Within WC, Sc replacing Al (ScAl) (site 3 of 4) in GaAl2N2P [P1] (substituted fraction x = 1/8) is found to have a calculated E_LUMO − E_HOMO of 0.147 eV.
Within MACE-MPA-0 (machine-learned potential), YNi4Cd [F-43m] is found to have a cell volume per atom of 14.6 Å^3/atom.
Within DFT-PBEsol, a (001) film of AgCl (about 8 Å thick, with Rb for the outermost Ag) is found to have a WF of 1.51 eV.
Li substituting for Cu (next to 4 Al and 4 Cu) in β1-Cu3Al [Fm-3m] (8.33% Li) was studied in DFT-r2SCAN (remark: doubtful), where its DOS within ~0.4 eV of E_F equals 0.285 states/eV per atom.
Pt replacing Ge (PtGe) (site 2 of 2) in GeS2 (germanium(IV) sulfide) [Fdd2] (substituted fraction x = 1/12) was studied in DFT-HSE06, where its calculated width of the largest electronic gap close to E_F equals 1.275 eV and its calculated E_LUMO − E_HOMO equals 1.275 eV. Experimentally, undoped GeS2 (phase not stated) has a band gap of 3.4 eV.
Sc6In2O (111) [Fm-3m] (15.4 Å slab) was studied in DFT-PBEsol, where its WF equals 3.90 eV.
Within DFT (LDA), MoAl [Fd-3m] (remark: doubtful) is found to have a mean magnitude of the group velocity on the Fermi surface of 4.494 10⁵ m/s.
Within r2SCAN+SOC, Y2ZrRh3 (10-10) [P-3m1] (12.2 Å slab) is found to have a WF of 2.89 eV.
Within WC, the (100) surface of Zr2TaGe2 [P4/mbm] (10.4 Å film) is found to have a DOS within ~0.2 eV of E_F of 0.859 states/eV per atom.
A (010) film of Ag2SnSe3 (~13 Å slab cut parallel to the {110} planes of the cubic parent structure) was studied in DFT-r2SCAN, where its WF equals 5.06 eV.
A neutral Br-on-I antisite defect (BrI) in In2SnBr2I2 [P-1] (35-atom supercell) was studied in DFT-PBEsol, where its average nearest-neighbor outward relaxation at the defect site equals -0.098 Å and its largest host-atom relaxation distance equals 0.166 Å.
Within DFT-PBEsol, NiAgCu4Al2 [R3m] is found to have a K_0 of 152 GPa.